Simulation summary

At the DFT-PBE level, Mo$_5$TaN$_6$ (C2/m, monoclinic) (+3% equibiaxial strain in (001), other strain components zero) shows an electronic density of states near the Fermi level (within about 0.4 eV) of 0.437 states/eV per atom.

According to r2SCAN+rVV10, IrRu$_2$NbO$_8$ (Cmm2, orthorhombic) (+2% strain applied along the [001] axis) has an electronic density of states near the Fermi level (within about 0.4 eV) of 0.444 states/eV per atom.

According to PBE+D3(BJ), ReWSeTe$_3$ (Pm, monoclinic) has an electronic density of states near the Fermi level (within about 0.4 eV) of 0.370 states/eV per atom.

At the DFT-PBE level, Ga5AlN4P2 (P3m1) (-4.5% biaxial strain in the (0001) plane) shows an electronic density of states near the Fermi level (within about 0.4 eV) of 0.122 states/eV per atom, a strain energy E$_s$ of 48.44 meV/atom and an average in-plane normal stress (+ tensile, − compressive) of -12.69 GPa.

At the DFT-PBEsol level, CdZnW4O10 (Amm2) shows an electronic density of states near the Fermi level (within about 0.4 eV) of 0.296 states/eV per atom.

According to DFT-r2SCAN, PdAu2In3 (Cmmm) (remark: doubtful) has an electronic density of states near the Fermi level (within about 0.4 eV) of 0.352 states/eV per atom.

At the DFT-PBE level, NiPd$_5$Te$_6$ (P-3m1, trigonal) (-2.25% strain applied along the [0001] axis) shows an electronic density of states near the Fermi level (within about 0.4 eV) of 0.586 states/eV per atom, a strain energy E$_s$ of 3.542 meV/atom and a stress along the uniaxial loading direction (positive for tension) of -2.381 GPa.

At the DFT-PBE level, HfSi$_5$C$_4$Ge$_2$ (Pmm2, orthorhombic) (biaxially strained by +1.6% in the (100) plane) shows an electronic density of states near the Fermi level (within about 0.4 eV) of 0.193 states/eV per atom and an average in-plane normal stress (+ tensile, − compressive) of 4.239 GPa.

According to PBE+D3(BJ), AlYB$_2$N$_4$ (P3m1, trigonal) has an electronic density of states near the Fermi level (within about 0.4 eV) of 0.329 states/eV per atom.

According to DFT-PBE, AlGaMn$_2$ (Pmmm, orthorhombic) (magnetic moments reversed on every other (010) plane) has an electronic density of states near the Fermi level (within about 0.4 eV) of 0.590 states/eV per atom, a largest single-site spin moment (m$_{max}$) of 2.381 μ_B and a total energy relative to the ferromagnetically initialized calculation of 17.63 meV per Mn atom.

As measured, MnTe (NiAs type, P63/mmc) has an ordered moment of 5 μB (for Mn). According to DFT-r2SCAN, MnTe (Cmcm) has an electronic density of states near the Fermi level (within about 0.4 eV) of 0.257 states/eV per atom and a largest single-site spin moment (m$_{max}$) of 4.035 μ_B.

At the DFT-r2SCAN level, Bi3TiAl2O9 (P4/mmm) (remark: doubtful) shows an electronic density of states near the Fermi level (within about 0.4 eV) of 0.182 states/eV per atom.